Task: estimate the vdW-DF-cx result for TiSSe (space group Pc, No. 7) (remark: doubtful: it includes the strain energy of another functional's geometry).
Answer: energy relative to the ordered I212121 structure -0.029 meV/atom